1. Au2CrO2 [P-3m1], biaxially strained by -1% in the (0001) plane: DFT (r2SCAN) (remark: doubtful: the k-mesh, or the interpolation on it, may be too coarse) net spin moment 0.54 μ_B/atom
2. CaMnO6Si2 [R-3]: DD-RSH-CAM net spin moment 0.50 μ_B/atom
3. NbS6V2 [R-3]: hybrid DFT (HSE06) net spin moment 0.33 μ_B/atom
4. NaMoTl2F6 [Fm-3m], -1% biaxial strain in the (111) plane: hybrid DFT (HSE06) net spin moment 0.30 μ_B/atom
5. LiNi9Pd2 [P-3m1], cell parameters taken from LiPd2Cu9: DFT (PBEsol) net spin moment 0.50 μ_B/atom
6. RuCo2Ni2 [R-3m], +1.6% biaxial strain in the (0001) plane, other dimensions held: SCAN+rVV10 net spin moment 1.00 μ_B/atom
7. AlCoMn2 [F-43m], shear strain of +3% between the [110] and [001] directions: r2SCAN+rVV10 (remark: doubtful: the run may have ended in a false, metastable or unconverged electronic or spin state) net spin moment 2.00 μ_B/atom [measured: unstrained AlCoMn2 (inverse Heusler, F-43m): saturation moment per atom = 0.5 μB]
8. Fe3Se [Cmcm]: r2SCAN+rVV10 net spin moment 2.16 μ_B/atom